Computed values

gas-phase reaction Hf(MeCp)(OiPr)3 → Hf(MeCp)(OH)(OiPr)2 + propene | transition-state theory on ωB97M-V//PBE0-D3(BJ) (remark: not checked against measurements) | log10 of the high-pressure rate constant in s⁻¹ (200 °C): -15.6 | log10 of the high-pressure rate constant in s⁻¹ (300 °C): -10.4 | log10 of the high-pressure rate constant in s⁻¹ (400 °C): -6.8